Sr4Se3 (space group R-3m)
functional: r²SCAN+rVV10
states at the Fermi level per eV per atom of its element (Sr 4d): 0.30
states at the Fermi level per eV per atom of its element (Se 4p): 0.006

CuAu6Ge (space group I4/mmm)
functional: r²SCAN
states at the Fermi level per eV per atom of its element (Cu 3d): 0.092
states at the Fermi level per eV per atom of its element (Au 5d): 0.090
states at the Fermi level per eV per atom of its element (Ge 4s): 0.11
states at the Fermi level per eV per atom of its element (Ge 4p): 0.47

Mn5ON4 (space group Immm)
functional: r²SCAN
states at the Fermi level per eV per atom of its element (Mn 3d): 0.38
states at the Fermi level per eV per atom of its element (O 2p): 0.16
states at the Fermi level per eV per atom of its element (N 2p): 0.22

TaW4Mo (space group P21/m)
functional: r²SCAN
states at the Fermi level per eV per atom of its element (Ta 5d): 0.23
states at the Fermi level per eV per atom of its element (W 5d): 0.28
states at the Fermi level per eV per atom of its element (Mo 4d): 0.34